Simulation summary

Ga substituting for one Ru atom in the top layer of the Al/Ru-terminated RuAl(110) surface / rev-vdW-DF2 / height of Ga relative to the top atomic plane of the clean surface: 0.32 Å / shift of Ga from its lattice site: 0.34 Å / d_min(Ga–Al): 2.70 Å / d_min(Ga–Ru): 2.86 Å / QTAIM charge of Ga: -0.38 e / largest shift in a host atom's position: 0.16 Å